| formula | system | theory | remark | interatomic distance across the newly formed H–O bond in the relaxed product [Å] | interatomic distance across the newly formed S–Si bond in the relaxed product [Å] |
|---|---|---|---|---|---|
| a-SiO2 (4.1 OH/nm²) | reaction CF3C2H4SH → C3H4F3S* + H* (by S-H scission, opening one of the surface's Si-O bonds), slab cell with a surface area of 1.45 nm² | r2SCAN+rVV10 | one patch of a glass that a learned potential made; the slab has a lower form | 0.97 | 2.12 |